{"formula": "LaNiIr₂", "sg": "R3̄m", "xc": "DFT-r2SCAN", "mean Bader charge (La) [e]": 1.51, "mean Bader charge (Ni) [e]": 0.01, "mean Bader charge (Ir) [e]": -0.76}
{"formula": "AuZn₂", "sg": "Cmcm", "xc": "DFT-r2SCAN", "mean Bader charge (Au) [e]": -0.78, "mean Bader charge (Zn) [e]": 0.39}
{"formula": "Fe₅O₇", "sg": "Cm", "xc": "r2SCAN+U", "mean Bader charge (Fe) [e]": 1.81, "mean Bader charge (O) [e]": -1.29}
{"formula": "CsAs₃O₈", "sg": "C2/c", "xc": "DFT-r2SCAN", "mean Bader charge (Cs) [e]": 0.93, "mean Bader charge (As) [e]": 2.87, "mean Bader charge (O) [e]": -1.19}
{"formula": "ScAgAl₂", "sg": "P4/mmm", "xc": "DFT-r2SCAN", "mean Bader charge (Sc) [e]": 1.41, "mean Bader charge (Ag) [e]": -1.26, "mean Bader charge (Al) [e]": -0.08}
{"formula": "C18H24CdN10O6", "sg": "P-1", "xc": "r2SCAN+rVV10", "mean Bader charge (Cd) [e]": 1.34, "mean Bader charge (C) [e]": 0.47, "mean Bader charge (O) [e]": -0.59, "mean Bader charge (N) [e]": -0.87, "mean Bader charge (H) [e]": 0.10}
{"formula": "YPtGe", "sg": "Pnma", "xc": "DFT-r2SCAN", "mean Bader charge (Y) [e]": 1.78, "mean Bader charge (Pt) [e]": -1.54, "mean Bader charge (Ge) [e]": -0.23}
{"formula": "Ta₅GaSi₂", "sg": "I4/mcm", "xc": "DFT-r2SCAN", "mean Bader charge (Ta) [e]": 0.72, "mean Bader charge (Ga) [e]": -1.04, "mean Bader charge (Si) [e]": -1.28}
{"formula": "Y₄Ir₂InGe₄", "sg": "C2/m", "xc": "DFT-r2SCAN", "mean Bader charge (Y) [e]": 1.62, "mean Bader charge (Ir) [e]": -1.34, "mean Bader charge (In) [e]": -0.64, "mean Bader charge (Ge) [e]": -0.79}
{"formula": "Sr₂Ga₇Si", "sg": "P4̄m2", "xc": "DFT-r2SCAN", "mean Bader charge (Sr) [e]": 1.39, "mean Bader charge (Ga) [e]": -0.32, "mean Bader charge (Si) [e]": -0.54}
{"formula": "Pd₁₂Pt₃Ag", "sg": "P4/mmm", "xc": "DFT-r2SCAN", "mean Bader charge (Pd) [e]": 0.04, "mean Bader charge (Pt) [e]": -0.22, "mean Bader charge (Ag) [e]": 0.14}
{"formula": "CdScO(AsO₄)", "sg": "C2/c", "xc": "DFT-r2SCAN", "mean Bader charge (Cd) [e]": 1.38, "mean Bader charge (Sc) [e]": 2.15, "mean Bader charge (As) [e]": 2.83, "mean Bader charge (O) [e]": -1.27}
{"formula": "monoclinic lithium metaborate", "xc": "DFT-r2SCAN", "mean Bader charge (Li) [e]": 0.90, "mean Bader charge (B) [e]": 2.42, "mean Bader charge (O) [e]": -1.66}
{"formula": "La₃ScAl₂O₉", "sg": "P3̄m1", "xc": "DFT-r2SCAN", "mean Bader charge (La) [e]": 2.16, "mean Bader charge (Sc) [e]": 2.04, "mean Bader charge (Al) [e]": 2.59, "mean Bader charge (O) [e]": -1.52}
{"formula": "Nb₃Te₅", "sg": "P1", "xc": "r2SCAN+rVV10", "mean Bader charge (Nb) [e]": 1.13, "mean Bader charge (Te) [e]": -0.68}
{"formula": "AlCmO₃", "sg": "R3̄c", "xc": "DFT-r2SCAN", "mean Bader charge (Al) [e]": 2.60, "mean Bader charge (Cm) [e]": 2.12, "mean Bader charge (O) [e]": -1.57}